{"compound": "4H-silicon carbide", "system": "substitutional In on the Si site, 4H polytype, hexagonal (h) Si site, charge -1", "method": "HSE", "remark": "from a small supercell, whose images affect the defect strongly", "distance between In and its 3 nearest C neighbours [Å]": 2.10, "spring constant along the In–C axis for each of the 3 nearest C atoms [eV/Å²]": 11.7, "In–C distance (4th nearest C atom) [Å]": 2.12, "k_stretch(In–C) for the 4th nearest C [eV/Å²]": 10.8}